Calculated properties

Crystal & Case & Method & Result \\
\hline
hydroxylated (101) surface of α-cristobalite SiO2 with 4.9 single silanol groups nm⁻² & etch step (*NH)2(*O)SiF + HF(g) + H2O(g) → (*NH)(*O)SiF2···*NH2 + H2O(g) (HF adding across the Si-N back bond, with H2O as the proton's relay; NH in place of two of the site's O neighbours), simulation cell with a 1.63 nm² cross-section parallel to the surface & r2SCAN+rVV10 & r(Si–F) for the newly formed bond, product 1.67 angstrom; r(N–H) for the newly formed bond, product 1.02 angstrom \\
F-terminated Si(100)-(2×1) (one F per dimer atom) & etch step (*Si)2(*SiF)SiF + HF(g) → (*Si)(*SiF)SiF2 + *SiH (HF breaking the Si-Si back bond; biaxially strained by -2%), computational cell spanning 1.14 nm² in the surface plane & r2SCAN+rVV10 & length of the new silicon–fluorine bond in the reaction product 1.59 angstrom; length of the new silicon–hydrogen bond in the reaction product 1.49 angstrom \\